Ir2ZnIn4 intermetallic (space group R-3m, No. 166) by r²SCAN → occupation n_5d per Ir atom 8.3, centre of gravity of the occupied Ir 5d states with respect to the Fermi energy -2.52 eV, occupation n_3d per Zn atom 10, centre of gravity of the occupied Zn 3d states with respect to the Fermi energy -7.26 eV, occupation n_5s per In atom 1.2, centre of gravity of the occupied In 5s states with respect to the Fermi energy -5.80 eV
C16H10AgClN4O6 (space group P-1, No. 2) by r²SCAN+rVV10 → dNN(O–H) 0.97 angstrom, dNN(C–H) 1.08 angstrom, dNN(C–N) 1.16 angstrom, dNN(C–O) 1.35 angstrom, shortest C–C distance 1.38 angstrom, dNN(O–Cl) 1.44 angstrom
K2Be2SnF8 (space group R-3m), 119Sn Mössbauer spectrum by r²SCAN → δ(Sn) relative to CaSnO3 or SnO2 4.68 mm/s, quadrupole splitting ΔEQ of Sn 0.56 mm/s, principal EFG component Vzz at the Sn site -6.78 ×10²¹ V/m², (Vxx − Vyy)/Vzz at the Sn site 0.00
scandium zirconium phosphide (ScZrP) (space group Pnma, No. 62) by r²SCAN → elastic modulus c11 190 GPa, elastic modulus c12 91.5 GPa, elastic modulus c13 59.3 GPa, elastic modulus c22 187 GPa, elastic modulus c23 106 GPa, elastic modulus c33 211 GPa